Calculations on trigonal CsZnSbCl$_6$ (P312, #149) with r²SCAN yield an enthalpy of formation of -1.4 eV per atom.